gas-phase dissociative ionization e⁻ + CoCl2(SMe2) → CoCl(SMe2) + Cl⁺ + 2 e⁻; r2SCAN-D4//ωB97X-D3(BJ) (remark: not checked against measurements); Eth (thermochemical, 0 K) 16.66 eV
gas-phase dissociative ionization e⁻ + HfF(NMe2) → HfF⁺ + NMe2 + 2 e⁻; PBE0-D3(BJ)//ωB97X-D3(BJ) (remark: not checked against measurements); Eth (thermochemical, 0 K) 10.94 eV
the gas-phase dissociative ionization e⁻ + RuH(CO)2 → RuH(CO) + CO⁺ + 2 e⁻; CCSD(T)//ωB97X-D3(BJ) (remark: not checked against measurements); Eth (thermochemical, 0 K) 15.57 eV
gas-phase dissociative ionization e⁻ + SiMe3(OMe) → SiMe2(OMe) + CH3⁺ + 2 e⁻; r2SCAN-D4//ωB97X-D3(BJ) (remark: not checked against measurements); Eth (thermochemical, 0 K) 13.81 eV
gas-phase negative ion formation via e⁻ + YI₃ → YI₂ + I⁻; PBE0-D3(BJ)//ωB97X-D3(BJ) (remark: not checked against measurements); Eth (thermochemical, 0 K) 0.91 eV
gas-phase dissociative electron attachment e⁻ + CHCl=CHCl → CHClCCl⁻ (as loosely held pieces) + H, parent molecule: (Z)-1,2-dichloroethylene; r2SCAN-D4//ωB97X-D3(BJ) (remark: not checked against measurements); Eth (thermochemical, 0 K) 1.79 eV
the gas-phase dissociative ionization e⁻ + MgCl → Mg⁺ + Cl + 2 e⁻; r2SCAN-D4//ωB97X-D3(BJ) (remark: not checked against measurements); Eth (thermochemical, 0 K) 10.91 eV
the gas-phase dissociative ionization e⁻ + Mo(CO)3(PF3) → Mo(CO)2(PF3)⁺ + CO + 2 e⁻; ωB97M-V//ωB97X-D3(BJ) (remark: not checked against measurements; far from the other functionals); Eth (thermochemical, 0 K) 9.24 eV